Calculated properties

m-phase (P21/c) Hf0.5Zr0.5O2(001) capacitor with Rh(110) top and bottom electrodes shorted together, 8 cation planes thick, ordered alloy, clamped to the polar phase's lattice, twofold axis a along the polar phase's long axis, fcc Rh strained to fit the film, abrupt single-domain model by r²SCAN+rVV10 (remark: not checked against measurements) => energy relative to the same capacitor with the film in the polar phase -31 meV per formula unit, ΔE_interfaces+field relative to the polar capacitor 0.03 J/m^2
short-circuited capacitor of (100)-oriented tetragonal HfO2 (space group P42/nmc) with (110)-oriented iridium electrodes, d = 8 cation planes, strain-clamped to the polar phase, pseudocubic (pc) setting, in-plane 4-fold axis along the polar phase's long axis, fcc Ir coherently strained to it, sharp single-domain model by LDA on r²SCAN+rVV10 geometries (remark: not checked against measurements) => energy relative to the same capacitor with the film in the polar phase 74 meV per formula unit, ΔE_interfaces+field relative to the polar capacitor -0.07 J/m^2
shorted capacitor of monoclinic (P21/c) Hf0.5Zr0.5O2 (001) between O-ended IrO2(100) electrodes, 8 cation planes thick, ordered alloy, clamped to the polar phase's lattice, twofold axis a along the polar phase's long axis, rutile IrO2 strained to fit the film, abrupt single-domain model by LDA on r²SCAN+rVV10 geometries (remark: not checked against measurements; the reference film became distorted at an interface) => energy relative to the same capacitor with the film in the polar phase 14 meV per formula unit, ΔE_interfaces+field relative to the polar capacitor 0.54 J/m^2